| Compound | System | Theory | Remark | Result |
|---|---|---|---|---|
| (OH + H)/Si(100)-(2×1) (one pair per dimer, all OH on one side of the row) | N atom (in C6H16HfN2; bonded to 2 C and Hf; one of 2 alike) of the adsorbed product of the step O-H* + O-Hf(NEtMe)3* → (O)2Hf(NEtMe)2* + HNEtMe (earlier: Hf(NEtMe)4 binds at O-H and loses NEtMe as HNEtMe), coverage = 0.85/nm2 | r2SCAN ΔSCF on r2SCAN+rVV10 geometries | its lab check passed, but had no case like this; the product may have lower forms | core-level N 1s binding energy (from the vacuum level of the adsorbate-free surface, calibrated to one measured line) 402.30 eV |
| bare, unpassivated (-111) surface of the monoclinic polymorph of ZrO2 | N atom (in C3H8N; bonded to 2 C, and to Zr of the surface) of the adsorbed product of the step Hf(NEtMe)4 → Hf(NEtMe)3* + NEtMe*, coverage = 0.75/nm2 | PBEsol ΔSCF on r2SCAN+rVV10 geometries | its lab check passed, but had no case like this; the product may have lower forms | core-level N 1s binding energy (from the vacuum level of the adsorbate-free surface, calibrated to one measured line) 402.15 eV |
| AlN(10-10) with 1 ML of NH2 on Al and 1 ML of H on N (1 ML = one per top-layer atom of that element) | N atom (in C3H9AlNO; bonded to 2 H and Al; accepting an H bond from N, donating an H bond to N) of the adsorbed product of the step N-AlMe(OiPr)* + NH3 → N-Al(NH2)(OiPr)* + CH4 (earlier: AlMe2(OiPr) monomer binds at N-H and loses Me as CH4), coverage = 1.08/nm2 | PBEsol ΔSCF on r2SCAN+rVV10 geometries | its lab check passed, but had no case like this; the product may have lower forms | core-level N 1s binding energy (from the vacuum level of the adsorbate-free surface, calibrated to one measured line) 401.84 eV; core-level N 1s binding-energy shift (relative to the substrate's own line) 0.90 eV |
| amorphous HfO2 with 6.7 OH per nm² | N atom (in C8H25N4Zr; bonded to 2 C and Zr, and to Hf of the surface) of reacted Zr(NMe2)4 (turned into C8H25N4Zr (with H from the slab, on Hf and O)), coverage 0.84 per nm² | HSE06 ΔSCF on r2SCAN+rVV10 geometries | its lab check passed, but had no case like this; one small patch, and a learned potential made the glass; other products may be lower | core-level N 1s binding energy (from the vacuum level of the adsorbate-free surface, calibrated to one measured line) 402.55 eV |
| (101) face of alpha-cristobalite SiO2 carrying 4.9 hydroxyls per square nanometre as single silanols | N atom (in C16H42N4Zr; bonded to H, 2 C and Zr) of reacted Zr(NEt2)4 (turned into C16H42N4Zr (with H2 from the slab, on O)), coverage = 0.61/nm2 | r2SCAN ΔSCF on r2SCAN+rVV10 geometries | its lab check passed, but had no case like this; other products may be lower | core-level N 1s binding energy (from the vacuum level of the adsorbate-free surface, calibrated to one measured line) 405.63 eV |
| gaseous tetrakis(diethylamido)zirconium (Zr(NEt2)4) | N atom (bonded to 2 C and Zr; one of 4 alike), molecule in isolation | PBEsol ΔSCF on r2SCAN+rVV10 geometries | its lab check passed, but lacked some of these elements | core-level N 1s binding energy (from the vacuum level, calibrated to one measured line) 402.67 eV; core-level N 1s binding-energy shift (relative to N bonded to 3 H in gaseous NH3) -2.85 eV |
| β-Si3N4(0001) with 6.0 Cl and 6.0 NH per nm² | surface N atom (bonded to 3 Si; 3.2 Å below the surface's top heavy atom; one of 12 alike) | PBEsol ΔSCF on r2SCAN+rVV10 geometries | its lab check passed, but had no case like this | core-level N 1s binding energy (from the vacuum level, calibrated to one measured line) 402.92 eV |
| Ru(0001), with a full layer of H in fcc hollows | N atom (in C5H9N2, which has no bond to the surface; bonded to 3 C; one of 2 alike) of reacted 1,3-dimethylimidazol-2-ylidene (turned into C5H9N2 (with H from the slab, with no bond to the surface)), coverage 0.99 per nm² | RPBE ΔSCF on r2SCAN+rVV10 geometries | its lab check passed, but had no case like this; other products may be lower; a charge-transfer final state, so the main line may lie higher | core-level N 1s binding energy (from the Fermi level, calibrated to one measured line) 401.74 eV |
| Ir(111) slab with a p(2×2) array of O adatoms in threefold fcc positions (¼ monolayer) | N atom (bonded to N, and to Ir of the surface) of intact adsorbed N2O, coverage = 0.98/nm2 | RPBE ΔSCF on r2SCAN+rVV10 geometries | at best metastable, as a reacted form is lower | core-level N 1s binding energy (from the Fermi level, calibrated to one measured line) 400.50 eV |
| pristine GaN (10-10) facet | surface N atom (bonded to 3 Ga, and to Si of the adsorbate; 0.2 Å above the adsorbate-free surface's top heavy atom) beside the adsorbed product of the step SiMe3(NMe2) → SiMe3* + NMe2*, coverage = 1.01/nm2 | PBEsol ΔSCF on r2SCAN+rVV10 geometries | its lab check passed, but had no case like this; the product may have lower forms | core-level N 1s binding energy (from the vacuum level of the adsorbate-free surface, calibrated to one measured line) 402.37 eV; core-level N 1s binding-energy shift (relative to the substrate's own line) 0.29 eV |
| bare CoSi2(111), ending in a Si-Co-Si trilayer | N atom (bonded to 2 C and Si, and to Si of the surface) of intact adsorbed SiH3(NEt2), coverage 0.91 per nm² | r2SCAN ΔSCF on r2SCAN+rVV10 geometries | its lab check passed, but had no case like this; at best metastable, as a reacted form is lower | core-level N 1s binding energy (from the Fermi level, calibrated to one measured line) 399.50 eV |
| clean Rh(111) surface | N atom (in C4H13NSi2; bonded to H and 2 Si, and to Rh of the surface) of reacted SiMe3(NHSiMe3) (split into C4H13NSi2 (on Rh) and 2 × CH3 (on Rh)), coverage = 1.01/nm2 | PBEsol ΔSCF on r2SCAN+rVV10 geometries | its lab check passed, but had no case like this; other products may be lower | core-level N 1s binding energy (from the Fermi level, calibrated to one measured line) 398.14 eV |
| TiN(001)/a-Al2O3/TiN(001) (+5.2 O/nm²) | N atom (bonded to 6 Ti at 2.10 to 2.15 Å; 3.0 Å from the defect's centre; 2.2 Å into the electrode from the electrode's outer plane) at an N vacancy (4.3 Å into the electrode from the electrode's outer plane) in a stack | LAK ΔSCF on r2SCAN geometries | atoms' shifts narrowly missed their lab check; one small model of the interface; the stack has a lower, rebuilt form | core-level N 1s binding energy (from the Fermi level, calibrated to one measured line) 397.07 eV; core-level N 1s binding-energy shift (relative to the mean line inside the electrode without the defect) -0.17 eV |
| TiN(111) with NH adsorbed at 100% of the lattice positions that the next N atoms would occupy | surface N atom (bonded to H and 3 Ti; level with the surface's top heavy atom; one of 12 alike) | r2SCAN ΔSCF on r2SCAN+rVV10 geometries | its lab check passed, but had no case like this; an idealized termination | core-level N 1s binding energy (from the Fermi level, calibrated to one measured line) 396.56 eV; core-level N 1s binding-energy shift (relative to the substrate's own line) -0.66 eV; initial-state part of the N 1s shift (relative to the substrate's own line) -1.14 eV; final-state (screening) part of the N 1s shift (relative to the substrate's own line) 0.48 eV |
| pristine NiAl (110) facet | N atom (bonded to N, and to Al and 2 Ni of the surface) of intact adsorbed N2O, coverage = 1.08/nm2 | PBEsol ΔSCF on r2SCAN+rVV10 geometries | its lab check passed, but had no case like this; at best metastable, as a reacted form is lower | core-level N 1s binding energy (from the Fermi level, calibrated to one measured line) 398.30 eV |
| bare cubic TaN(100), distorted | N atom (in C2H6N; bonded to 2 C, and to Ta of the surface) of reacted SiMe3(NMe2) (split into C3H9Si (on N) and C2H6N (on Ta)), coverage 0.65 per nm² | RPBE ΔSCF on r2SCAN+rVV10 geometries | its lab check passed, but had no case like this; the thin slab distorts; the surface is metastable, as it has a lower form; the slab is probably too thin, so it may be 0.4 eV off; other products may be lower | core-level N 1s binding energy (from the Fermi level, calibrated to one measured line) 398.11 eV; core-level N 1s binding-energy shift (relative to the substrate's own line) -0.34 eV |
| bare NiSi (010) substrate (Pnma axes, b < a, c) | N atom (in C6H18N3Si; bonded to 2 C and Si; N-C 1.45 Å, N-Si 1.72 Å) of reacted SiH(NMe2)3 (split into C6H18N3Si (on Si) and H (on Ni)), coverage = 0.89/nm2 | PBEsol ΔSCF on r2SCAN+rVV10 geometries | its lab check passed, but had no case like this; the thin slab distorts; the surface is metastable, as it has a lower form; other products may be lower; the hole is probably overscreened in this small cell | core-level N 1s binding energy (from the Fermi level, calibrated to one measured line) 399.30 eV |
| clean C54-TiSi2(001) | N atom (bonded to 2 H, and to Si and Ti of the surface) of intact adsorbed NH2, coverage = 0.64/nm2 | PBEsol ΔSCF on r2SCAN+rVV10 geometries | its lab check passed, but had no case like this; the thin slab distorts; the surface is metastable, as it has a lower form | core-level N 1s binding energy (from the Fermi level, calibrated to one measured line) 398.91 eV |